First-principles data

When AsGa<sub>2</sub>In<sub>3</sub>Sb<sub>4</sub> (space group Imm2, no. 44) is calculated with DFT (PBEsol), the formation energy is -0.09 eV per atom.
When InNi<sub>3</sub>Sn<sub>3</sub> (space group Cm, no. 8) is calculated with r2SCAN meta-GGA (remark: doubtful: it includes the strain energy of another functional's geometry), the formation energy is -0.17 eV per atom.